F-43m GaAs(110) on Fm-3m CrN(100) was studied in r²SCAN+rVV10 with HSE06 band edges, where its valence offset (film less substrate) equals 0.275 eV and its conduction offset (film less substrate) equals -0.0378 eV.
Within r²SCAN+rVV10 with HSE06 band edges, an orthorhombic MgSiN2(100)/orthorhombic AlGaN2(010) [wurtzite (10-10)] heterostructure is found to have a valence offset (film less substrate) of -0.271 eV and a conduction offset (film less substrate) of 0.928 eV.
F-43m ZnSe(110) on R-3m Ba3V2O8(01-12) was studied in r²SCAN+rVV10 with HSE06 band edges, where its valence offset (film less substrate) equals 2.64 eV and its conduction offset (film less substrate) equals -0.362 eV.
a cubic NaCl(100)/rhombohedral Sr2NI(10-11) heterostructure was studied in r²SCAN+rVV10 with HSE06 band edges, where its valence offset (film less substrate) equals -3.94 eV and its conduction offset (film less substrate) equals -0.0587 eV.
Within r²SCAN+rVV10 with HSE06 band edges, P63mc BeO(10-10) on P63mc GaN(10-10) is found to have a valence offset (film less substrate) of -2.13 eV and a conduction offset (film less substrate) of 4.27 eV.
Within r²SCAN+rVV10 with HSE06 band edges, a cubic ZrOS(110)/cubic BP(110) heterostructure is found to have a valence offset (film less substrate) of -1.66 eV and a conduction offset (film less substrate) of -0.128 eV.
Within r²SCAN+rVV10 with HSE06 band edges, a cubic LiCl(100)/cubic CsF(110) heterostructure, fit 2 is found to have a valence offset (film less substrate) of -0.296 eV and a conduction offset (film less substrate) of 0.252 eV.
Fm-3m BaF2(110) on R-3m RbPrSe2(10-14), fit 2 was studied in r²SCAN+rVV10 with HSE06 band edges (remark: 4f levels left out), where its valence offset (film less substrate) equals -4.98 eV and its conduction offset (film less substrate) equals 1.34 eV.
Within r²SCAN+rVV10 with HSE06 band edges, a cubic CdTe(110)/rhombohedral RbLuS2(10-11) heterostructure is found to have a valence offset (film less substrate) of 0.926 eV and a conduction offset (film less substrate) of -1.02 eV.
Fm-3m RbI(100) on Fd-3m MgIn2S4(100) was studied in r²SCAN+rVV10 with HSE06 band edges, where its valence offset (film less substrate) equals 0.748 eV and its conduction offset (film less substrate) equals 2.63 eV.
a cubic CaS(100)/tetragonal TmOI(001) heterostructure, fit 2 was studied in r²SCAN+rVV10 with HSE06 band edges (remark: 4f levels left out), where its valence offset (film less substrate) equals 1.43 eV and its conduction offset (film less substrate) equals 0.814 eV.
Fm-3m Ar(100) on Ia-3 Lu2O3(100), fit 2 was studied in r²SCAN+rVV10 with HSE06 band edges, where its valence offset (film less substrate) equals -5.40 eV and its conduction offset (film less substrate) equals -0.707 eV.